{"compound": "CoPtGeSi", "space_group": "P4mm", "method": "DFT-LDA", "atomic volume [Å^3/atom]": 13.2}
{"compound": "IrPd3", "space_group": "Pm-3m", "system": "on the lattice of IrRh3", "method": "DFT (r2SCAN)", "nearest-neighbor distance averaged over all atoms [Å]": 2.698, "⟨d⟩ from the Pd site to its 12 NNs [Å]": 2.698}